Computed values

Bi₃SbTe₆ (space group P2₁/m, No. 11); HSE06; theoretical layer band gap: 0.77 eV
Mg₂Ge₃O₈ (space group C2/m, No. 12), substitutional lithium impurity at the magnesium site (Li_Mg); HSE06 (remark: further charges may be stable); transition level above valence band (+1/0): 0.28 eV; transition level below conduction band (+1/0): 5.04 eV; transition level above valence band (0/-1): 1.05 eV; transition level below conduction band (0/-1): 4.26 eV
Na3Cd2AsO6 (space group C2/m); r2SCAN; formation energy: -1.6 eV/atom
chalcopyrite AgGaSe2 (space group I-42d), Tm on Ag's site; r2SCAN with HSE06 band edges (remark: further charges may be stable; 4f levels left out); transition level above valence band (+2/+1): 1.34 eV; transition level below conduction band (+2/+1): 0.06 eV; transition level above valence band (+1/0): 1.39 eV; transition level below conduction band (+1/0): 0.01 eV